{"formula": "Li4Ti5Ni3O16", "sg": "Cm", "xc": "r²SCAN", "magnetic moment [μ_B/atom]": 0.14}
{"formula": "Cr2TiS4", "sg": "C2/m", "case": "+2% uniaxial strain along [001]", "xc": "HSE06", "magnetic moment [μ_B/atom]": 0.86}
{"formula": "HgMnS2", "sg": "Cm", "xc": "RPBE", "magnetic moment [μ_B/atom]": 0.00}
{"formula": "Fe4O3S3", "sg": "R32", "case": "at p = 5 GPa", "xc": "GGA-PBEsol", "remark": "not the ground state", "magnetic moment [μ_B/atom]": 0.40}